crystal & functional & distance to the nearest Ru atom (at its lowest site) [Å] & height above the clean surface's outermost atom (at its lowest site) [Å] & Bader charge (at its lowest site) [e] & magnitude of its Hirshfeld spin moment (at its lowest site) [μB] \\
\hline
adsorbed Ge monomer on Ru(0001) with a complete H adlayer occupying the threefold fcc sites & r2SCAN+rVV10 & 2.50 & 1.01 & 0.35 & 0.00 \\